Simulation summary

crystal, case, theory, remark, "Hf 4f7/2 binding energy (referenced to the vacuum level of the adsorbate-free surface, calibrated to one measured line) [eV]"
clean monoclinic HfO2(001) surface, "surface Hf atom (bonded to 5 O, and to O of the adsorbate; 0.8 Å below the adsorbate-free surface's top heavy atom) beside adsorbed atomic O, adsorbate coverage of 0.95 per nm²", r2SCAN ΔSCF on r2SCAN+rVV10 geometries, "its lab check passed, but had no case like this; the surface is metastable, as it has a lower form; its calibration, in a metal, may not carry over; less sure for a transition metal in a compound", 22.24